| Compound | Symmetry | Case | Theory | Magnetic moment per atom [μB per atom] | experiment |
|---|---|---|---|---|---|
| TiAlO3 | R3c, no. 161 | - | PBEsol | 0.20 | - |
| Ni3Fe | - | (111) film, about 8 Å thick, with Pt for the outermost Ni | revPBE | 1.09 | - |
| Pd | - | (111) film, about 11 Å thick, with Co for the outermost Pd | LDA | 0.98 | - |
| FeCoNi | Imm2 | (100) surface, 6.2 Å film | RPBE | 1.76 | - |
| MnCoPdNi (110) | Pmm2, no. 25 | 4.2 Å thick film | revPBE | 1.68 | - |
| FeNbTe3 | P21/m | sheet, 2 layers | PBE+D3(BJ) | 0.38 | - |
| FeSi-type manganese monosilicide (001) | - | 4.5 Å thick film | PBE | 1.13 | - |
| TiCrFe2S4 | P2/m, no. 10 | - | LDA | 0.96 | - |
| Ti2Cl3I2Br | Pm, no. 6 | - | PBE+D3(BJ) | 0.01 | - |
| ZrVAs2Cl2 | Pm, no. 6 | 2D form, layer count 1 | LDA | 0.13 | - |
| CsCl-type iron rhodium (110) | - | 4.2 Å thick film | LDA | 2.08 | - |
| Li2VAlO4 | Pmmn | - | HSE06 | 0.25 | - |
| CoNiCu | C2/m | (100) surface, 6.1 Å film | LDA | 0.71 | - |
| TaCo3 (0001) | R-3m, no. 166 | 10.3 Å thick film | r²SCAN | 0.55 | - |
| KTiZr2O6 | Amm2, no. 38 | - | PBEsol | 0.10 | - |
| L12 Fe3Pt | Pm-3m | - | LDA | 1.93 | saturation moment per atom 2.2 μB (Cu3Au (L1_2) type, ordered, extrapolated to 0 K, magnetization) |
| YMnSi (100) | P4/nmm, no. 129 | 5.8 Å thick film | PBEsol | 0.54 | - |
| KMnS2 | C2/c | (001) surface, 12.2 Å film | PBE | 0.60 | - |
| chromium tantalate | I4_1md, no. 109 | - | r²SCAN | 0.50 | - |
| Mn2SbBi | P-6m2 | (11-20) surface, 8.4 Å film | WC | 1.77 | - |
| CoFe | R-3m | (11-20) surface, 3.8 Å film | PBE | 2.28 | - |
| MnFe2Co2 (010) | Imm2, no. 44 | 3.5 Å thick film | PBEsol | 2.46 | - |
| Ti2CrN3 | I4/mmm | (110) surface, 8.4 Å film | LDA | 0.44 | - |
| RuCo | P-3m1, no. 164 | - | PBE | 0.72 | - |